DFT results

Q: What does r2SCAN+D3(BJ)-ATM+SOC give for ordered Cd₀.₂Hg₀.₂Zn₀.₆S (space group R3m)?
A: The calculated smallest direct gap is 1.289 eV.

Q: What does r²SCAN give for Sn₅Ge₄Pb₃ (space group P3m1)?
A: The density is 6.420 g/cm³, the mean distance to the nearest neighbour is 2.706 Å, the lattice constant a is 4.489 Å, the lattice constant c is 22.31 Å and the mean distance from the Pb site to its 4 nearest neighbours is 2.804 Å.

Task: estimate the HSE06+D3(BJ) result for GaInO₃ (space group Cmc2₁) (ε_[100] = -1.5%, uniaxial).
Answer: calculated band gap 3.49 eV
When unstrained GaInO3 (β-Ga2O3 type, C2/m) is measured, the band gap is 3.3 eV (approximate).

Q: What does mBJ give for ordered Mg₀.₇₅Zn₀.₂₅O (space group P3m1) (ε = +2% along [0001], all other strain components zero)?
A: The calculated smallest direct gap is 3.833 eV.

Task: estimate the LDA result for Hf₄CN₃ (space group Cmmm) (in the unit cell of Ti₄CN₃).
Answer: density of states within about 0.2 eV of the Fermi level 0.212 states/eV per atom

Task: estimate the r²SCAN result for BaSrAsI (space group R3m) (+0.8% biaxial strain in the (11-20) plane) (remark: without LO-TO splitting).
Answer: highest zone-center phonon 147 cm-1

Task: estimate the r²SCAN result for NiK₂Cl₄ (space group P4/mmm) (in the unit cell of K₂PtCl₄).
Answer: calculated band gap 0.85 eV

Task: estimate the HSE06 result for ScCsGeBr₆ (space group P312) (at 1 GPa).
Answer: calculated smallest direct gap 3.786 eV

Q: What does HSE06 give for InScZnLi₂Se₄S (space group Cm) (remark: doubtful: it includes the strain energy of another functional's geometry)?
A: The energy of mixing from Li2ZnIn2Se4S and Li2ZnSc2Se4S in the Cm structure is -8.166 meV/atom.

Task: estimate the LDA result for r-BN (space group R3m) (+1% uniaxial strain along [11-20]).
Answer: energy relative to the unstrained cell 2.313 meV/atom and uniaxial stress, positive in tension 8.665 GPa

Q: What does WC give for Bi₃InSb₄O₁₂ (space group P1) (remark: doubtful: it includes the strain energy of another functional's geometry)?
A: The energy of mixing from BiSbO3 and InSbO3 in the Pna21 structure is 5.665 meV/atom.

Q: What does WC give for Cd₅MgTe₆ (space group R3) (remark: doubtful: it includes the strain energy of another functional's geometry)?
A: The formation energy is -0.43 eV/atom.

Q: What does RS-DDH give for Zn₂Cd₂CaTe₅ (space group R3m) (ε_[0001] = +1.5%, uniaxial)?
A: The calculated band gap is 1.57 eV.

Q: What does GFN1-xTB (tight binding) give for Si₂CGe (space group P6₃mc) (under biaxial strain of -0.75% in the (0001) plane)?
A: The density of states within about 0.2 eV of the Fermi level is 0.066 states/eV per atom, the energy relative to the unstrained cell is 1.399 meV/atom and the mean in-plane stress, positive in tension is -1.702 GPa.

Task: estimate the r²SCAN result for ordered Cu₂HgSi₀.₅Ge₀.₅S₄ (space group Pm) (ε_[100] = +1%, uniaxial).
Answer: lowest optical phonon at the zone centre (negative if imaginary) 33.58 cm⁻¹

Q: What does r²SCAN give for CdZn3Te4 (space group P-4m2) (+1.6% biaxial strain in the (001) plane, other dimensions held)?
A: The energy relative to the unstrained cell is 4.763 meV/atom and the mean in-plane stress, positive in tension is 1.527 GPa.

Q: What does HSE06 give for Sn₂AlMgBa (space group I-4m2)?
A: The density of states within about 0.2 eV of the Fermi level is 0.386 states/eV per atom.

Task: estimate the BEEF-vdW result for MoPt2 (space group Immm).
Answer: density of states within about 0.2 eV of the Fermi level 0.676 states/eV per atom and mean Fermi velocity 4.861 10⁵ m/s

Task: estimate the PBEsol result for SnGeSi (space group C2/m) (under biaxial strain of -2.4% in the (100) plane) (remark: without LO-TO splitting).
Answer: highest zone-center phonon 456 cm-1

Task: estimate the r²SCAN result for Ga2O3 (space group Ia-3) (at 3 GPa) (remark: without LO-TO splitting).
Answer: highest zone-center phonon 737 cm-1
In experiments on Ga2O3 (β, C2/m) at ambient pressure, the highest zone-centre phonon is 763 cm⁻¹ (298 K, Ag(10), highest Raman-active mode).

Task: estimate the HSE06 result for CrWHf₄ (space group P4/mmm) (remark: without LO-TO splitting).
Answer: highest zone-center phonon 180 cm-1

Q: What does rigid-ion Morse (force field) give for K2NiF4-type dicalcium silicate (under biaxial strain of +3% in the (100) plane)?
A: The energy relative to the unstrained cell is 13.34 meV/atom and the mean in-plane stress, positive in tension is 6.295 GPa.

Q: What does r²SCAN give for K2MgGeO4 (space group I-4)?
A: The mean electronic relative permittivity is 2.660, the long-wavelength refractive index (mean over directions) is 1.631 and the birefringence (extraordinary less ordinary index) is -0.011.

Task: estimate the PBEsol result for MgO2 (space group Pa-3) (remark: without LO-TO splitting).
Answer: highest zone-center phonon 903 cm-1